Ir3Rh3Pt2Al8 [C2/m]
functional: PET-MAD-S 1.6 (machine-learned potential)
remark: doubtful: it relaxed to a cell whose proportions differ from the given one's by over 8%
formation energy from the elements: -1.08 eV per atom

Ti6RhCu [I4/mmm]
functional: PET-MAD-S 1.6 (machine-learned potential)
formation energy from the elements: -0.27 eV per atom

TaNb5W4Mo2 [I4mm]
functional: r²SCAN
formation energy from the elements: -0.09 eV per atom

Hf4B2GeZn [P-6m2]
functional: PET-MAD-S 1.6 (machine-learned potential)
formation energy from the elements: -0.48 eV per atom

ordered Ge0.875Si0.125C [R3m]
functional: rev-vdW-DF2
formation energy from the elements: 0.76 eV per atom

ordered InSb0.6As0.4 [C2]
functional: HSE06
formation energy from the elements: -0.27 eV per atom

HgTi2C [R-3m]
functional: GGA-PBEsol
formation energy from the elements: -0.69 eV per atom

TiTaIrNi5 [Pmm2]
functional: OFR2
remark: doubtful: it includes the strain energy of another functional's geometry
formation energy from the elements: -0.47 eV per atom

MnIrPt6 [I4/mmm]
functional: GGA-PBEsol
formation energy from the elements: -0.14 eV per atom

Ti4AuHgC2 [P-6m2]
functional: WC
remark: doubtful: it includes the strain energy of another functional's geometry
formation energy from the elements: -0.68 eV per atom

MnIr4CuGe2 [P4/mmm]
functional: GAM
remark: not the ground state
formation energy from the elements: -0.38 eV per atom

plutonium monosilicide [Pnma]
functional: r²SCAN
formation energy from the elements: -0.74 eV per atom

VTaMoIr [F-43m]
functional: HSE06
formation energy from the elements: -0.43 eV per atom

BaCaRuGaO6 [F-43m]
functional: GGA-PBEsol
remark: not the ground state
formation energy from the elements: -2.03 eV per atom

Sb2Au2Sn [P3m1]
functional: SCAN
remark: doubtful: it includes the strain energy of another functional's geometry
formation energy from the elements: -0.02 eV per atom

Na2HgGeS4 [I-42m]
functional: r²SCAN
formation energy from the elements: -0.77 eV per atom

AgCu7 [Fm-3m]
functional: vdW-DF
formation energy from the elements: 0.06 eV per atom

CrCoF6 [R-3]
functional: SCAN+rVV10
remark: doubtful: it includes the strain energy of another functional's geometry
formation energy from the elements: -2.64 eV per atom

SrMg2As2O8 [R-3]
functional: AM05
remark: doubtful: it includes the strain energy of another functional's geometry
formation energy from the elements: -1.99 eV per atom

BaVAsO6 [P312]
functional: vdW-DF
remark: doubtful: it includes the strain energy of another functional's geometry
formation energy from the elements: -2.13 eV per atom

ordered SnS0.8Se1.2 [P3m1]
functional: HSE06+D3(BJ)
remark: doubtful: it includes the strain energy of another functional's geometry
formation energy from the elements: -0.49 eV per atom

MnFe3Co [I4mm]
functional: HSE06
remark: doubtful: it includes the strain energy of another functional's geometry
formation energy from the elements: 0.10 eV per atom

ordered PdSe0.5S1.5 [P21]
functional: optB86b-vdW
remark: doubtful: it includes the strain energy of another functional's geometry
formation energy from the elements: -0.35 eV per atom

Cd3Sn3Se4Te2 [C2/m]
functional: GGA-PBEsol
formation energy from the elements: -0.36 eV per atom